Computed values

Within r2SCAN+rVV10, Eu3TaAs3O (No. 62) is found to have an average Bader volume of Eu of 20.8 Å³, an average Bader volume of Ta of 17.5 Å³, an average Bader volume of As of 36.1 Å³ and an average Bader volume of O of 15.4 Å³.